Computed values

## Hg5O4Br2 (Ibam), Zn substituting for Hg (site 1 of 3), 1 in 20
DFT (PBEsol) results
energy of substitution: -1.88 eV

## LiSr3Ru2O9 (P-3, No. 147), barium substituting for strontium (site 1 of 2), 1-in-9 replacement
DFT (PBEsol) results
remark: doubtful: the cell's symmetry or starting geometry may have kept it from a lower structure
energy of substitution: 0.01 eV

## Ca3TlN (Pm-3m, No. 221), lead substituting for calcium, 1-in-24 replacement
optB88-vdW results
remark: doubtful: it includes the strain energy of another functional's geometry
energy of substitution: 1.35 eV

## VPt3S8 (P-3m1, No. 164), rhodium substituting for platinum (site 1 of 2), 1-in-9 replacement
DFT-LDA results
remark: doubtful: it includes the strain energy of another functional's geometry
energy of substitution: -0.48 eV